Calculated properties

compound  case  theory  remark  result
2H-MoTe2 (P63/mmc) substitutionally doped with technetium to 5.4×10²⁰ cm⁻³ (4.17% of the molybdenum sites)  bulk layered crystal, periodic array of neutral dopants, at the undoped r2SCAN+rVV10 lattice, a competing form, site symmetry -6m2  r2SCAN+rVV10  not checked against measurements  energy relative to the preferred form with site symmetry mm2 0.08 eV; mean nearest-neighbor distance of Tc 2.685 Å; displacement of Tc from the lattice site 0.00 Å; magnetic moment per dopant 0.98 μB
InAs (F-43m) with Cl on 3.12% of the As sites (5.6×10²⁰ cm⁻³)  periodic array of neutral dopants, at the undoped r2SCAN+rVV10 lattice, lowest competing form, site symmetry 3m  r²SCAN  not checked against measurements  energy relative to the preferred form with site symmetry mm2 0.32 eV; mean nearest-neighbor distance of Cl 2.871 Å; shortest nearest-neighbor distance of Cl 2.740 Å; longest nearest-neighbor distance of Cl 3.265 Å; displacement of Cl from the lattice site 1.21 Å